Calculated properties

| Formula | Symmetry | System | Theory | Remark | Result | expt. |
|---|---|---|---|---|---|---|
| Ba<sub>2</sub>Ag<sub>2</sub>Sn(101) surface | C2/c, no. 15 | - | r²SCAN+rVV10 | - | surface formation energy 0.70 J m⁻² | - |
| MgGa<sub>2</sub>SiN<sub>4</sub> | Pmn2<sub>1</sub>, no. 31 | - | r2SCAN meta-GGA | - | formation enthalpy -1.00 eV/atom | - |
| cubic Laves phase CaRh<sub>2</sub> | - | - | DFT (PBEsol) | - | formation enthalpy -0.37 eV/atom | - |
| Hg4ZnTe5 | R3m | - | r²SCAN+rVV10 | - | formation enthalpy -0.22 eV/atom | - |
| MgZn4Te5 | I-4 | - | DD-r²SCANH with spin-orbit coupling | - | calculated electronic band gap 2.49 eV | - |
| BaPd2SnAs | P21/m | - | r2SCAN meta-GGA | - | formation enthalpy -0.80 eV/atom | - |
| K<sub>2</sub>Mg<sub>3</sub>S<sub>4</sub> | P2/c, no. 13 | - | HSE06 with spin-orbit coupling | - | electron density-of-states effective mass on the n side 0.32 m₀; calculated minimum direct gap minus fundamental gap 0.13 eV | - |
| Sc3AlN | Pm-3m | - | r²SCAN, for the best-conducting or the mean polarisation | - | interband onset energy (interband ε₂ = 1, best-conducting or average polarisation) 1.03 eV; lowest plasmon energy ħω_p (highest-conductivity or averaged polarization) 0.70 eV | - |
| Cs<sub>2</sub>In<sub>4</sub>O<sub>7</sub> | P-31m, no. 162 | - | DD-r²SCANH with spin-orbit coupling | - | calculated electronic band gap 4.09 eV | - |
| NaMgAs | P4/nmm, no. 129 | - | HSE06 hybrid DFT | - | calculated E<sub>g</sub>^dir 1.78 eV | - |
| chalcopyrite copper aluminum sulfide | - | - | PBEsol, with HSE06's band energies | - | ρ<sub>acoustic</sub>/ρ<sub>total</sub> for holes, to the nearest 5% 5 %; hole momentum relaxation time 42 fs; μ<sub>p</sub> ∥ c (uniaxial crystal) 79 cm2/V·s; full-matrix-element hole mobility along the axis where it is largest 79 cm2/V·s; absolute value of the Seebeck coefficient S at p = 10¹⁸ cm⁻³ (p-type, same model) 480 μV K⁻¹; hole density-of-states effective mass (HSE06 bands) 1.19 m₀ | - |
| Mg<sub>5</sub>Zn<sub>6</sub>(111) surface | Cmmm, no. 65 | - | r2SCAN meta-GGA | - | work function Φ 3.80 eV | - |
| lanthanum sesquisulfide (La<sub>2</sub>S<sub>3</sub>) | Pnma, no. 62 | wavelength: 670, thickness: 2000, diameter: 20, bias: 3, gap: HSE06, bands: semilocal, electron mobility: 30 | AMSET (on r²SCAN's bands) | with an input set by hand | photodiode hole mobility μ<sub>h</sub> 14.0 cm2/V·s | - |
| Cu2CdSiSe4 | I-42m | - | HSE06 hybrid DFT | with a line 77% as strong at 190 cm⁻¹ | dominant Raman peak position (HSE06, 150–450 cm⁻¹ window) 219 cm⁻¹ | - |
| Ta<sub>11</sub>W<sub>5</sub> | Pm, no. 6 | - | r2SCAN meta-GGA | - | average volume per atom 17.3 A^3/atom | - |
| CuAlSeS | Cc, no. 9 | - | r²SCAN+rVV10 | - | average volume per atom 19.7 A^3/atom | - |
| CaNi<sub>2</sub>Ge<sub>2</sub> | I4/mmm, no. 139 | wavelength: 633, thickness: 10 | DFT (PBEsol) | - | minimum plasma frequency over polarization directions 5.26 eV; ratio of the second-largest to the largest principal plasma energy 0.99; reflectance R at λ = 633 nm 42 %; plasmonic quality factor −ε<sub>1</sub>/ε<sub>2</sub> at 633 nm 0.06; CIE L* 70; CIELAB a* 2 | - |
| β-ferric molybdate | - | - | r²SCAN+U+rVV10, with HSE06's ε∞ | - | static relative permittivity 10.2 | - |
| AuAsSe | Pca2<sub>1</sub>, no. 29 | - | HSE06 hybrid DFT | - | calculated E<sub>g</sub>^dir 1.09 eV | - |
| Ti<sub>2</sub>Si<sub>2</sub>O<sub>7</sub> | C2/m, no. 12 | - | r²SCAN+DMFT at 600 K with no U on the anions | - | optical absorption edge of the insulator at α = 5 μm⁻¹ from dynamical mean-field theory 5.5 eV; solar absorptance α<sub>s</sub> of the 200 nm insulating film (DMFT) 13 %; DMFT-calculated linear absorption coefficient for 633 nm light 1.1 per μm; R(633 nm) from DMFT 9 % | - |
| olivine-type CaMgGeO<sub>4</sub> | - | - | Boltzmann equation in r²SCAN | - | ratio of coherence conductivity κ<sub>c</sub> to total lattice thermal conductivity κ<sub>L</sub> at room temperature (BTE with the r2SCAN functional) 5.50 %; ratio of maximum to minimum directional lattice thermal conductivity at room temperature from the Boltzmann transport equation with the r2SCAN functional 1.57; lattice thermal conductivity along the least conductive direction at room temperature (r2SCAN) 5.09 W/m-K; average frequency-normalised phonon linewidth at room temperature (Boltzmann transport, r2SCAN) 1.63 %; lattice thermal conductivity (κ<sub>xx</sub> + κ<sub>yy</sub> + κ<sub>zz</sub>)/3 at room temperature (r2SCAN, BTE) 6.82 W/m-K | - |
| YCu<sub>2</sub> | Imma, no. 74 | - | r2SCAN meta-GGA | - | shear elastic modulus 18 GPa; Young's modulus E 51 GPa | - |
| La<sub>2</sub>NiP<sub>2</sub>(10-12) surface | P6<sub>3</sub>/mmc, no. 194 | non-spin-polarized | r2SCAN meta-GGA | - | work function Φ 2.43 eV | - |
| alpha-samarium(III) sulfide | Pnma, no. 62 | - | HSE06 hybrid DFT | 4f levels left out | calculated electronic band gap 1.51 eV | band gap = 1.71 eV (orthorhombic) |